cluster of 6 Sn atoms on a 1L h-BN sheet, lowest-energy structure lying parallel to the surface / r2SCAN+rVV10 / min. d(Sn–Sn), intracluster: 2.71 angstrom / shortest bond length to surface N: 3.48 angstrom / net Bader charge of the cluster: 0.11 e / net spin magnetization of the cluster by Hirshfeld partitioning: 0.0 μB / adhesion energy relative to the free cluster frozen in its supported geometry (positive = bound): 0.90 eV
Sn_5 on unpassivated Ge(100) p(2×2) (buckled-dimer reconstruction), energetically best mounded or standing shape / r2SCAN+rVV10 / min. d(Sn–Sn), intracluster: 2.87 angstrom / shortest bond length to surface Ge: 2.68 angstrom / net Bader charge of the cluster: 0.74 e / net spin magnetization of the cluster by Hirshfeld partitioning: 0.0 μB / adhesion energy relative to the free cluster frozen in its supported geometry (positive = bound): 6.38 eV